DFT results

P-type transport in AgIn2AsTe2 (I-4m2, tetragonal) was studied in HSE06 + SOC, where its Seebeck coefficient at 900 K (doping 1e+18 per cm³) equals -87 μV/K, its Seebeck coefficient at 900 K (doping 1e+19 per cm³) equals 338 μV/K, its Seebeck coefficient at 900 K (doping 1e+20 per cm³) equals 237 μV/K and its Seebeck coefficient at 900 K (doping 1e+21 per cm³) equals 108 μV/K.
Within r²SCAN + SOC, n-type conduction in C (R-3m, rhombohedral) (remark: The undoped crystal's own electrons and holes change the coefficient by 10 μV/K or more up to 10²⁰ per cm³ at 300 K, up to 10²⁰ at 600 K and up to 10²⁰ at 900 K, and the second set's often at heavier doping and lower temperature too. Those values hang on the overlap, and on giving electrons and holes the same relaxation time. r2SCAN can close a real gap. HSE06 gives these bands no gap) is found to have a Seebeck coefficient at 900 K (doping 1e+18 per cm³) of -3 μV/K, a Seebeck coefficient at 900 K (doping 1e+19 per cm³) of -7 μV/K and a Seebeck coefficient at 900 K (doping 1e+20 per cm³) of -42 μV/K.
Electrons in La2O2Se (P-3m1) was studied in r²SCAN + SOC, where its Seebeck coefficient at 900 K (doping 1e+18 per cm³) equals -747 μV/K, its Seebeck coefficient at 900 K (doping 1e+19 per cm³) equals -549 μV/K, its Seebeck coefficient at 900 K (doping 1e+20 per cm³) equals -353 μV/K and its Seebeck coefficient at 900 K (doping 1e+21 per cm³) equals -174 μV/K.
Within r²SCAN + SOC, p-type transport in PbZrS3 (Pnma, orthorhombic) is found to have a Seebeck coefficient at 900 K (doping 1e+18 per cm³) of 710 μV/K, a Seebeck coefficient at 900 K (doping 1e+19 per cm³) of 512 μV/K, a Seebeck coefficient at 900 K (doping 1e+20 per cm³) of 316 μV/K and a Seebeck coefficient at 900 K (doping 1e+21 per cm³) of 139 μV/K.
Within HSE06 + SOC, n-type conduction in PtGeS (Pca2_1, orthorhombic) is found to have a Seebeck coefficient at 900 K (doping 1e+18 per cm³) of -608 μV/K, a Seebeck coefficient at 900 K (doping 1e+19 per cm³) of -412 μV/K, a Seebeck coefficient at 900 K (doping 1e+20 per cm³) of -229 μV/K and a Seebeck coefficient at 900 K (doping 1e+21 per cm³) of -106 μV/K.
Holes in TbP (Fm-3m) was studied in DFT-HSE06, where its Seebeck coefficient at 900 K (doping 1e+18 per cm³) equals -12 μV/K, its Seebeck coefficient at 900 K (doping 1e+19 per cm³) equals -12 μV/K, its Seebeck coefficient at 900 K (doping 1e+20 per cm³) equals -6 μV/K and its Seebeck coefficient at 900 K (doping 1e+21 per cm³) equals 39 μV/K.
Electrons in Ge (P43212) was studied in r²SCAN + SOC (remark: The undoped crystal's own electrons and holes change the coefficient by 10 μV/K or more up to 10¹⁸ per cm³ at 900 K, and the second set's often at heavier doping and lower temperature too. Those values hang on the gap, and on giving electrons and holes the same relaxation time. r2SCAN usually makes a gap too narrow. HSE06 gives these bands a gap of 0.93 eV), where its Seebeck coefficient at 900 K (doping 1e+18 per cm³) equals -329 μV/K, its Seebeck coefficient at 900 K (doping 1e+19 per cm³) equals -365 μV/K, its Seebeck coefficient at 900 K (doping 1e+20 per cm³) equals -223 μV/K and its Seebeck coefficient at 900 K (doping 1e+21 per cm³) equals -127 μV/K.
N-type conduction in Al5P3Se3 (Pmm2, orthorhombic) was studied in HSE06 + SOC, where its Seebeck coefficient at 900 K (doping 1e+18 per cm³) equals -589 μV/K, its Seebeck coefficient at 900 K (doping 1e+19 per cm³) equals -393 μV/K, its Seebeck coefficient at 900 K (doping 1e+20 per cm³) equals -213 μV/K and its Seebeck coefficient at 900 K (doping 1e+21 per cm³) equals -79 μV/K.
Within r²SCAN + SOC, p-type transport in AgIn2PSe2 (I-4m2, tetragonal) (remark: The undoped crystal's own electrons and holes change the coefficient by 10 μV/K or more up to 10¹⁹ per cm³ at 600 K and up to 10¹⁹ at 900 K, and the second set's often at heavier doping and lower temperature too. Those values, of which some even have their sign reversed, hang on the gap, and on giving electrons and holes the same relaxation time. r2SCAN usually makes a gap too narrow. HSE06 gives these bands a gap of 0.81 eV) is found to have a Seebeck coefficient at 900 K (doping 1e+18 per cm³) of -127 μV/K, a Seebeck coefficient at 900 K (doping 1e+19 per cm³) of 145 μV/K, a Seebeck coefficient at 900 K (doping 1e+20 per cm³) of 327 μV/K and a Seebeck coefficient at 900 K (doping 1e+21 per cm³) of 162 μV/K.
N-type conduction in Tl3V5O14 (P31m, trigonal) was studied in HSE06 + SOC, where its Seebeck coefficient at 900 K (doping 1e+18 per cm³) equals -776 μV/K, its Seebeck coefficient at 900 K (doping 1e+19 per cm³) equals -577 μV/K, its Seebeck coefficient at 900 K (doping 1e+20 per cm³) equals -378 μV/K and its Seebeck coefficient at 900 K (doping 1e+21 per cm³) equals -178 μV/K.
N-type conduction in Ca3TeS2 (P-3m1, trigonal) was studied in HSE06 + SOC, where its Seebeck coefficient at 900 K (doping 1e+18 per cm³) equals -634 μV/K, its Seebeck coefficient at 900 K (doping 1e+19 per cm³) equals -437 μV/K, its Seebeck coefficient at 900 K (doping 1e+20 per cm³) equals -244 μV/K and its Seebeck coefficient at 900 K (doping 1e+21 per cm³) equals -86 μV/K.
Within HSE06 + SOC, p-type transport in K4GeO4 (P-1, triclinic) (remark: The holes are so heavy that they may hop rather than move in bands, which the calculation assumes) is found to have a Seebeck coefficient at 900 K (doping 1e+18 per cm³) of 851 μV/K, a Seebeck coefficient at 900 K (doping 1e+19 per cm³) of 653 μV/K, a Seebeck coefficient at 900 K (doping 1e+20 per cm³) of 455 μV/K and a Seebeck coefficient at 900 K (doping 1e+21 per cm³) of 256 μV/K.
P-type transport in Mg3Ga2Se6 (R3, rhombohedral) was studied in HSE06 + SOC, where its Seebeck coefficient at 900 K (doping 1e+18 per cm³) equals 718 μV/K, its Seebeck coefficient at 900 K (doping 1e+19 per cm³) equals 519 μV/K, its Seebeck coefficient at 900 K (doping 1e+20 per cm³) equals 322 μV/K and its Seebeck coefficient at 900 K (doping 1e+21 per cm³) equals 129 μV/K.
Within r²SCAN + SOC, n-type conduction in BaVO2(PO4) (P2_1/c, monoclinic) (remark: The electrons are so heavy that they may hop rather than move in bands, which the calculation assumes) is found to have a Seebeck coefficient at 900 K (doping 1e+18 per cm³) of -782 μV/K, a Seebeck coefficient at 900 K (doping 1e+19 per cm³) of -584 μV/K, a Seebeck coefficient at 900 K (doping 1e+20 per cm³) of -385 μV/K and a Seebeck coefficient at 900 K (doping 1e+21 per cm³) of -181 μV/K.
Electrons in ScGaO3 (P63cm) was studied in r²SCAN + SOC, where its Seebeck coefficient at 900 K (doping 1e+18 per cm³) equals -534 μV/K, its Seebeck coefficient at 900 K (doping 1e+19 per cm³) equals -338 μV/K and its Seebeck coefficient at 900 K (doping 1e+20 per cm³) equals -159 μV/K.
Within HSE06 + SOC, n-type conduction in In2SnTe (I-42d, tetragonal) is found to have a Seebeck coefficient at 900 K (doping 1e+18 per cm³) of -121 μV/K and a Seebeck coefficient at 900 K (doping 1e+19 per cm³) of -104 μV/K.
Within r²SCAN + SOC, p-type transport in Cu2P7 (C2/m, monoclinic) (remark: The undoped crystal's own electrons and holes change the coefficient by 10 μV/K or more up to 10¹⁸ per cm³ at 900 K, and the second set's often at heavier doping and lower temperature too. Those values hang on the gap, and on giving electrons and holes the same relaxation time. r2SCAN usually makes a gap too narrow. HSE06 gives these bands a gap of 1.29 eV) is found to have a Seebeck coefficient at 900 K (doping 1e+18 per cm³) of 310 μV/K, a Seebeck coefficient at 900 K (doping 1e+19 per cm³) of 402 μV/K, a Seebeck coefficient at 900 K (doping 1e+20 per cm³) of 228 μV/K and a Seebeck coefficient at 900 K (doping 1e+21 per cm³) of 104 μV/K.
Within r²SCAN + SOC, holes in kalsilite (KAlSiO4) (P63) is found to have a Seebeck coefficient at 900 K (doping 1e+18 per cm³) of 832 μV/K, a Seebeck coefficient at 900 K (doping 1e+19 per cm³) of 633 μV/K, a Seebeck coefficient at 900 K (doping 1e+20 per cm³) of 435 μV/K and a Seebeck coefficient at 900 K (doping 1e+21 per cm³) of 236 μV/K.
P-type transport in ordered Mg0.5Cd0.5Te0.5Se0.5 (I2_12_12_1, orthorhombic) was studied in HSE06 + SOC, where its Seebeck coefficient at 900 K (doping 1e+18 per cm³) equals 691 μV/K, its Seebeck coefficient at 900 K (doping 1e+19 per cm³) equals 494 μV/K, its Seebeck coefficient at 900 K (doping 1e+20 per cm³) equals 305 μV/K and its Seebeck coefficient at 900 K (doping 1e+21 per cm³) equals 147 μV/K.
Within HSE06 + SOC, electrons in Ca5Ge2N6 (C2/c) is found to have a Seebeck coefficient at 900 K (doping 1e+18 per cm³) of -490 μV/K, a Seebeck coefficient at 900 K (doping 1e+19 per cm³) of -294 μV/K and a Seebeck coefficient at 900 K (doping 1e+20 per cm³) of -124 μV/K.
Within HSE06 + SOC, n-type conduction in SrLaAgSe2S (Cmcm, orthorhombic) is found to have a Seebeck coefficient at 900 K (doping 1e+18 per cm³) of -606 μV/K, a Seebeck coefficient at 900 K (doping 1e+19 per cm³) of -409 μV/K, a Seebeck coefficient at 900 K (doping 1e+20 per cm³) of -220 μV/K and a Seebeck coefficient at 900 K (doping 1e+21 per cm³) of -74 μV/K.
Within r²SCAN + SOC, p-type transport in NaSbP2S6 (P2_1, monoclinic) is found to have a Seebeck coefficient at 900 K (doping 1e+18 per cm³) of 765 μV/K, a Seebeck coefficient at 900 K (doping 1e+19 per cm³) of 567 μV/K, a Seebeck coefficient at 900 K (doping 1e+20 per cm³) of 370 μV/K and a Seebeck coefficient at 900 K (doping 1e+21 per cm³) of 183 μV/K.
Within HSE06 + SOC, p-type transport in SrTiF6 (Fm-3m, cubic) (remark: The holes are so heavy that they may hop rather than move in bands, which the calculation assumes) is found to have a Seebeck coefficient at 900 K (doping 1e+18 per cm³) of 911 μV/K, a Seebeck coefficient at 900 K (doping 1e+19 per cm³) of 713 μV/K, a Seebeck coefficient at 900 K (doping 1e+20 per cm³) of 515 μV/K and a Seebeck coefficient at 900 K (doping 1e+21 per cm³) of 315 μV/K.
Within HSE06 + SOC, electrons in P (P-3m1) is found to have a Seebeck coefficient at 900 K (doping 1e+18 per cm³) of -368 μV/K, a Seebeck coefficient at 900 K (doping 1e+19 per cm³) of -472 μV/K, a Seebeck coefficient at 900 K (doping 1e+20 per cm³) of -292 μV/K and a Seebeck coefficient at 900 K (doping 1e+21 per cm³) of -134 μV/K.
Within HSE06 + SOC, n-type conduction in Ag4Bi3InS8 (R-3m, rhombohedral) is found to have a Seebeck coefficient at 900 K (doping 1e+18 per cm³) of 21 μV/K, a Seebeck coefficient at 900 K (doping 1e+19 per cm³) of -12 μV/K and a Seebeck coefficient at 900 K (doping 1e+20 per cm³) of -83 μV/K.
N-type conduction in ordered Hf0.75Ti0.25O2 (I-42m, tetragonal) was studied in r²SCAN + SOC, where its Seebeck coefficient at 900 K (doping 1e+18 per cm³) equals -803 μV/K, its Seebeck coefficient at 900 K (doping 1e+19 per cm³) equals -604 μV/K, its Seebeck coefficient at 900 K (doping 1e+20 per cm³) equals -406 μV/K and its Seebeck coefficient at 900 K (doping 1e+21 per cm³) equals -210 μV/K.
P-type transport in Sr5Ga6O14 (P2_1/c, monoclinic) was studied in HSE06 + SOC (remark: The holes are so heavy that they may hop rather than move in bands, which the calculation assumes), where its Seebeck coefficient at 900 K (doping 1e+18 per cm³) equals 804 μV/K, its Seebeck coefficient at 900 K (doping 1e+19 per cm³) equals 605 μV/K, its Seebeck coefficient at 900 K (doping 1e+20 per cm³) equals 407 μV/K and its Seebeck coefficient at 900 K (doping 1e+21 per cm³) equals 208 μV/K.
Within r²SCAN + SOC, n-type conduction in AsPO5 (C2/c, monoclinic) is found to have a Seebeck coefficient at 900 K (doping 1e+18 per cm³) of -617 μV/K, a Seebeck coefficient at 900 K (doping 1e+19 per cm³) of -419 μV/K, a Seebeck coefficient at 900 K (doping 1e+20 per cm³) of -230 μV/K and a Seebeck coefficient at 900 K (doping 1e+21 per cm³) of -90 μV/K.
P-type transport in CsSb2S4 (P-1, triclinic) was studied in r²SCAN + SOC, where its Seebeck coefficient at 900 K (doping 1e+18 per cm³) equals 687 μV/K, its Seebeck coefficient at 900 K (doping 1e+19 per cm³) equals 490 μV/K, its Seebeck coefficient at 900 K (doping 1e+20 per cm³) equals 294 μV/K and its Seebeck coefficient at 900 K (doping 1e+21 per cm³) equals 114 μV/K.
Within HSE06 + SOC, p-type transport in Ba2SnSbP (P2_1/m, monoclinic) is found to have a Seebeck coefficient at 900 K (doping 1e+18 per cm³) of -114 μV/K, a Seebeck coefficient at 900 K (doping 1e+19 per cm³) of -51 μV/K, a Seebeck coefficient at 900 K (doping 1e+20 per cm³) of 191 μV/K and a Seebeck coefficient at 900 K (doping 1e+21 per cm³) of 53 μV/K.
N-type conduction in Ba2Bi2O5 (P2_1/c, monoclinic) was studied in r²SCAN + SOC, where its Seebeck coefficient at 900 K (doping 1e+18 per cm³) equals -584 μV/K, its Seebeck coefficient at 900 K (doping 1e+19 per cm³) equals -386 μV/K, its Seebeck coefficient at 900 K (doping 1e+20 per cm³) equals -199 μV/K and its Seebeck coefficient at 900 K (doping 1e+21 per cm³) equals -58 μV/K.
Within HSE06 + SOC, n-type conduction in K2CuAs (Cmcm, orthorhombic) is found to have a Seebeck coefficient at 900 K (doping 1e+18 per cm³) of -584 μV/K, a Seebeck coefficient at 900 K (doping 1e+19 per cm³) of -387 μV/K, a Seebeck coefficient at 900 K (doping 1e+20 per cm³) of -205 μV/K and a Seebeck coefficient at 900 K (doping 1e+21 per cm³) of -83 μV/K.